First-principles data

Q: What does r²SCAN+rVV10 give for MnCo₃PbGa₃ (space group R3) (remark: doubtful)?
A: The N(E) within ~0.2 eV of EF is 0.385 states/eV per atom and the spin polarization near EF is -48.60 %.

Task: estimate the DFT (PBE) result for K₃NiSn₄ (space group Pmmn).
Answer: V/N 36 A^3/atom